r2SCAN+rVV10 predicts that the band of the wag of CH2 bonded to C and N (one mode per cell) at the reacting site before the step O-Hf(NEtMe)(OH)2* + H2O → O-Hf(OH)3* + HNEtMe (earlier: Hf(NEtMe)4 binds at O-H and loses NEtMe as HNEtMe, then H2O replaces the grafted group's NEtMe with OH, releasing HNEtMe (twice)) on hydroxylated (101) face of α-cristobalite SiO$_2$ with 4.9 OH nm⁻² present as single silanols (1.6 nm² cell) (remark: such values missed their lab check in r2SCAN+rVV10) has a harmonic frequency of 1370 cm^-1.

rev-vdW-DF2 gives the band of the O-H stretch of hydrogen-bonded OH bonded to two Hf (the higher in wavenumber of 2 such; one mode per cell) at the reacting site after the step N-H* + MoO2Cl2 → N-MoO2Cl* + HCl on m-HfO$_2$(001), aminated, with bridging NH$_2$ and bridging OH densities of 3.8 and 3.8 per nm² respectively (1.1 nm² cell) (remark: such values missed their lab check in r2SCAN+rVV10; the product may have lower forms) a harmonic frequency of 2787 cm^-1.